Computed values

Compound; Symmetry; System; Theory; Remark; Result
Al2Sn; Immm, no. 71; -; PET-MAD-S 1.6 (machine-learned potential); -; formation energy per atom 0.2 eV atom⁻¹
HfGeSiSe6; P2, no. 3; -; WC; doubtful: it includes the strain energy of another functional's geometry; formation energy per atom -0.3 eV atom⁻¹
Cr3Li2SeO8; R-3m, no. 166; -; PBE; -; net spin moment 0.6 μB per atom
Sn2Si3Ge5; R3m; -3% uniaxial strain along [1-100]; PBE; -; "length of lattice vector c 51.03 Å; density ρ 4.613 g/cm^3; mean nearest-neighbour distance 2.469 Å; shortest Ge–neighbor distance in the first coordination shell 2.435 Å; distance from Ge to its farthest first-shell neighbor 2.593 Å; average transverse strain 0.732 %"